MGGAC predicts that the (001) surface of HfTaGe (P4/nmm) (22.2 Å film) has a vacuum work function of 2.84 eV.
HSE06 gives a (100) surface slab of Co3W (~8 Å slab cut parallel to {0001} of the hexagonal parent structure, with Cu occupying the outermost Co sites) a vacuum work function of 4.97 eV.
MS2 gives WSi(101) (No. 129) (11.0 Å thin film) a vacuum work function of 4.77 eV.
r2SCAN+D3(BJ)-ATM predicts that InTi3S6(11-20) (No. 148) (11.6 Å thin film) has a vacuum work function of 5.16 eV.